* TlCuBr$_5$ (C2/c, monoclinic): r2SCAN+rVV10 electron density of states mass 0.95 m_e, effective density of conduction states at 300 K 2.3e+19 per cm³, distance to the next conduction band of its spin 1.50 eV, hole mass 0.77 m_e, hole density of states mass 2.4 m_e, effective density of valence states at 300 K 9.1e+19 per cm³